DFT results

* clean Si(100)-p(2×2) with buckled dimers, Ge atom (in GeH3; bonded to 3 H, and to Si of the surface) of reacted GeH4 (split into GeH3 (on Si) and H (on Si)), surface coverage 0.85 nm⁻²: r²SCAN ΔSCF on r²SCAN+rVV10 geometries (remark: its lab check passed, but had no case like this; a 3p hole stands in for the 3d one; other products may be lower) Ge 3d5/2 XPS binding energy referred to the vacuum level of the surface before adsorption and calibrated to a single measured peak 35.08 eV
* Si0.5Ge0.5(100)-(2×1), with one H on each dimer atom, surface Ge atom (bonded to H and 2 Ge, and to C of the adsorbate; 0.1 Å above the adsorbate-free surface's top heavy atom) beside reacted CO (inserted into a surface Ge-Si bond), coverage 0.82 per nm²: HSE06 ΔSCF on r²SCAN+rVV10 geometries (remark: one random arrangement of the alloy; a 3p hole stands in for the 3d one; other products may be lower) Ge 3d5/2 XPS binding energy referred to the vacuum level of the surface before adsorption and calibrated to a single measured peak 33.92 eV, Ge 3d5/2 BE shift from the substrate signal 0.23 eV
* clean Ge(100)-p(2×2) with buckled dimers, surface Ge atom (bonded to 3 Ge, and to Al of the adsorbate; 0.2 Å below the adsorbate-free surface's top heavy atom; one of 2 alike) beside reacted AlMe2Cl (split into CH3AlCl (on Ge) and CH3 (on Ge)), surface coverage 0.78 nm⁻²: r²SCAN ΔSCF on r²SCAN+rVV10 geometries (remark: its lab check passed, but had no case like this; a 3p hole stands in for the 3d one; other products may be lower) Ge 3d5/2 XPS binding energy referred to the vacuum level of the surface before adsorption and calibrated to a single measured peak 33.24 eV, Ge 3d5/2 BE shift from the substrate signal -0.56 eV, initial-state term of ΔE_B(Ge 3d5/2) relative to the substrate line -0.59 eV, final-state contribution to the Ge 3d5/2 core-level shift relative to the substrate peak 0.03 eV
* bare Cu(111), Ge atom (in C3H9GeO3; bonded to 3 O, and to Cu of the surface) of reacted Ge(OMe)4 (split into C3H9GeO3 (on Cu) and CH3O (on Cu)), coverage 1.14 per nm²: r²SCAN ΔSCF on r²SCAN+rVV10 geometries (remark: its lab check passed, but had no case like this; a 3p hole stands in for the 3d one; other products may be lower) Ge 3d5/2 XPS peak position on a Fermi-referenced binding-energy scale calibrated with one measured line 30.20 eV
* hydroxylated α-Al2O3(0001) surface with 15.3 bridging OH groups per nm², Ge atom (bonded to 4 F, and to O of the surface) of intact adsorbed GeF4, surface coverage 0.73 nm⁻²: PBEsol ΔSCF on r²SCAN+rVV10 geometries (remark: its lab check passed, but had no case like this; a 3p hole stands in for the 3d one; less sure, as electrons probably drifted into a level that the hole pulls down) Ge 3d5/2 XPS binding energy referred to the vacuum level of the surface before adsorption and calibrated to a single measured peak 37.12 eV
* clean (111) surface of iridium, Ge atom (in GeH3; bonded to 3 H, and to Ir of the surface) of the adsorbed product of the step GeH4 → GeH3* + H*, surface coverage 0.98 nm⁻²: r²SCAN ΔSCF on r²SCAN+rVV10 geometries (remark: its lab check passed, but had no case like this; a 3p hole stands in for the 3d one; the product may have lower forms) Ge 3d5/2 XPS peak position on a Fermi-referenced binding-energy scale calibrated with one measured line 28.60 eV
* clean (111) surface of rhodium, Ge atom (bonded to 3 Rh of the surface) of reacted GeCl4 (split into Ge (on Rh) and 4 × Cl (on Rh)), surface coverage 1.01 nm⁻²: PBEsol ΔSCF on r²SCAN+rVV10 geometries (remark: its lab check passed, but had no case like this; a 3p hole stands in for the 3d one; other products may be lower) Ge 3d5/2 XPS peak position on a Fermi-referenced binding-energy scale calibrated with one measured line 28.65 eV